First-principles data

Calculations on InBSb2 (R3m, No. 160) with MACE-MPA-0 (machine-learned potential) yield a C44 of 19.14 GPa, a Poisson's ratio (Hill) of 0.336, a Vickers hardness (empirical model) of 2.170 GPa, a v_L (polycrystal) of 3.152 km/s, a transverse acoustic velocity v_T in polycrystalline form of 1.567 km/s and an elastic Debye temperature θ_D of 176.3 K.
Calculations on Hf2RuNb2N5 (R3m, No. 160) with PET-OMat-S (machine-learned potential) yield a minimum optical phonon frequency ω_min at the Γ point (imaginary modes negative) of 67.75 cm-1.
Calculations on Nb5S4 (I4/m) with r2SCAN+rVV10 (remark: doubtful: it includes the strain energy of another functional's geometry) yield a formation energy per atom of -1.0 eV atom⁻¹.
With PET-OMat-S (machine-learned potential), we obtain for TiPdSi2 (Pmn21, No. 31) (ε_biax = -4.5% in the (001) plane) a strain-induced change in total energy of 49.66 meV per atom and a mean in-plane stress σ_∥ (positive = tensile) of -12.48 GPa.
Calculations on InGaP2 (P3m1, No. 156) (P3m1 ordering, 12% unlike pairs) with WC yield a calculated bandgap energy of 0.4 eV. When Ga0.5In0.5P (alloy, F-43m) is measured, the band gap is 1.9 eV (298 K, direct, random alloy (disordered Ga/In)).
With HSEsol, we obtain for Rb2NiTe2 (Immm, No. 71) a calculated smallest direct gap of 2.132 eV.
Calculations on SnSiC2 (P3m1, No. 156) with DFT-PBEsol yield a cell volume per atom of 14 A^3/atom.
Calculations on KMnH3 (Pm-3m, No. 221) (spin polarisation off) with DFT (LDA) yield a calculated bandgap energy of 0.0 eV.
With SevenNet-0 (machine-learned potential), we obtain for Ba2NbZrO6 (P4/mmm) (remark: without LO-TO splitting) a highest phonon wavenumber at q = 0 (without LO–TO splitting) of 583 cm-1.
Calculations on Pt3Zn3AlSn (Amm2) with PET-OMAD-S (machine-learned potential) yield a bulk modulus B_0 of 142 GPa.
With LAK, we obtain for ScPb2TaO6 (Pmm2) (remark: doubtful) a harmonic mean of the directional hole effective masses of 0.673 m_0.
With DFT-PBEsol, we obtain for Ge2SiN4 (I-42d, No. 122) (ε_biax = -1.5% in the (100) plane) a strain-induced change in total energy of 4.206 meV per atom and a mean in-plane stress σ_∥ (positive = tensile) of -4.096 GPa.
Calculations on InAuPdBi (F-43m, No. 216) with RPBE (remark: doubtful: it includes the strain energy of another functional's geometry) yield a formation energy per atom of 0.1 eV atom⁻¹.
Calculations on CdZnGeO4 (Imma) with DFT-PBE yield a calculated bandgap energy of 0.8 eV.
Calculations on Ru2NiCu (R3m, No. 160) with PET-OMat-S (machine-learned potential) yield a formation energy per atom of 0.1 eV atom⁻¹.
With DFT-PBE, we obtain for PtNi3Ge2Si2 (Pm, No. 6) (ε_biax = -1.5% in the (001) plane) a calculated bandgap energy of 0.0 eV.
With DFT (LDA), we obtain for Ru5Rh (Pmm2) (+3% uniaxial strain along [100]) a density of electronic states g(E) within roughly 0.4 eV on either side of the Fermi level of 0.936 states/eV per atom.
With optB88-vdW, we obtain for TiCoSi (Pnma, No. 62) (+3% [010] uniaxial strain) a density of electronic states g(E) within roughly 0.4 eV on either side of the Fermi level of 0.832 states/eV per atom.
With SCAN, we obtain for MgHfO3 (P4mm) a calculated bandgap energy of 2.7 eV.
With DFT-r2SCAN, we obtain for IrAl3 (R-3m, No. 166) (-2.4% [1-100] uniaxial strain) an a-axis lattice constant of 2.830 Å, a c-axis lattice parameter of 25.31 Å, a mass density of 7.636 g/cc, an average nearest-neighbour interatomic distance of 2.611 Å, a shortest Al–neighbor distance in the first coordination shell of 2.560 Å and a largest Al–ligand distance in the first coordination shell of 2.894 Å.
With DFT (LDA), we obtain for rock-salt InN (Fm-3m) a formation energy per atom of 0.0 eV atom⁻¹. When InN (P63mc) is measured, the formation enthalpy is -17 kJ/mol, or -0.0881 eV/atom.
Calculations on Pd2CoNi (P-6m2, No. 187) with DFT-PBEsol (remark: doubtful) yield a density of electronic states g(E) within roughly 0.2 eV on either side of the Fermi level of 1.342 states/eV per atom and a spin polarization P close to the Fermi level of -77.37 %.
Calculations on BaSrZr2O6 (Amm2, No. 38) (ε_biax = -0.5% in the (001) plane) with SevenNet-0 (machine-learned potential) yield a cell volume per atom of 15 A^3/atom.
With PET-MAD-S 1.6 (machine-learned potential), we obtain for antifluorite Li2Te (Fm-3m) (remark: without LO-TO splitting) a highest phonon wavenumber at q = 0 (without LO–TO splitting) of 290 cm-1.